Computed values

Compound; Space group; System; Method; Work function φ [eV]; experimental value
Pt2NiIn4 (10-11); R-3m; thickness t = 3.6 Å; LDA; 4.3; -
rutile vanadium dioxide (001); -; thickness t = 5.6 Å; r²SCAN; 5.0; VO2 (P21/c): work function 4.81 eV